DFT results

ωB97M-V//PBE0-D3(BJ) run on gas-phase reaction InCl2(NHtBu) → InCl2(NH2) + Me2C=CH2 (remark: not checked against measurements; unsure, as CCSD(T) disagrees; spin-contaminated) finished: HTS − H_reactants at 298 K, single step = 295.0 kJ/mol, single-step barrier height in Gibbs free energy at 298 K and 1 bar = 294 kJ/mol, single-step barrier height in Gibbs free energy at 500 K and 1 bar = 293 kJ/mol, single-step barrier height in Gibbs free energy at 700 K and 1 bar = 292 kJ/mol
rev-vdW-DF2 run on SiBr on Mo(110) with 14.3 preadsorbed Si atoms per nm², lateral cell area: 1.12 nm² finished: d_min(Si_ads-Si_surf) = 2.34 Å, d_Si–Br of the adsorbed species = 2.24 Å
DFT (PBEsol) run on CuAl [C2/m], Ti atom occupying an Al lattice site, 4i Wyckoff site of Al, closest atom Cu at a distance of 2.50 Å, unit cell with β = 125° (remark: not checked against measurements) finished: ΔEf relative to the most stable Ti site (Cu-rich limit set by E_f = 0 for a native defect) = 0.17 eV, ΔEf relative to the most stable Ti site (Al-rich limit set by E_f = 0 for a native defect) = 0.73 eV, ΔEf relative to the most stable Ti site (midpoint chemical potentials) = 0.26 eV
r2SCAN meta-GGA run on HfO2 with the monoclinic P21/c structure, N incorporated on 6.25% of anion sites, O-site vacancies (3.12%) providing charge compensation, fully relaxed Hf32O58N4 supercell (remark: not checked against measurements) finished: theoretical bandgap (counting any defect levels) = 3.67 eV
DD-r²SCAN run on HfO2 [Pca21], defect pair of a C atom occupying an O lattice site and a Ti atom occupying a Hf lattice site, ground-state configuration in each charge state (remark: not checked against measurements) finished: trace of the relaxation volume tensor for q = +2, EF at the VBM = -0.3 Å³, Ω_rel for q = +2 with EF at the conduction-band minimum = 3.4 Å³, linear strain dependence of the formation energy under in-plane biaxial tension on (001), defect charge +2, Fermi level pinned at the valence band edge = 13 meV/%, strain derivative of the defect formation energy under uniaxial tension along [100], charge state +2, Fermi level at the VBM = 17 meV/%
r²SCAN+rVV10//rev-vdW-DF2 run on Si2H6 adsorbed on Ni/Si-terminated NiSi(010) (axes b < a < c) (remark: the same calculation in rev-vdW-DF2 missed its lab check on binding energies) finished: G_ads (harmonic), 10 Pa, 200 °C = 0.08 eV, G_ads (harmonic), 10 Pa, 300 °C = 0.32 eV, G_ads (harmonic), 10 Pa, 400 °C = 0.57 eV
RPBE-D3//r²SCAN+rVV10 run on Sb(SiMe3)3 adsorbed on α-cristobalite SiO2(101) with 4.9 single silanols per nm², molecular adsorbate, areal density 0.61 nm⁻² (remark: the same calculation in r2SCAN+rVV10 missed its lab check) finished: adsorption energy E_ads (negative = exothermic) = -0.87 eV
DFT (PBEsol) run on anatase TiO2 [I41/amd], interstitial Si atom, ground-state configuration along the migration path (remark: not checked against measurements) finished: trace of the relaxation volume tensor for q = +4, EF at the VBM = 14.4 Å³, Ω_rel for q = +4 with EF at the conduction-band minimum = 9.6 Å³